NbGe₇C₈ in #156; PET-OMat-S (machine-learned potential) (remark: without LO-TO splitting); highest zone-center phonon: 743 cm-1
AgIn₂Sb in #38; PET-OMat-S (machine-learned potential) (remark: without LO-TO splitting); highest zone-center phonon: 132 cm-1
NbLa₂LiO₆ in #14; SevenNet-0 (machine-learned potential) (remark: without LO-TO splitting); highest zone-center phonon: 670 cm-1
RhSrRbF₆ in #216; DFT (LDA) (remark: without LO-TO splitting); highest zone-center phonon: 582 cm-1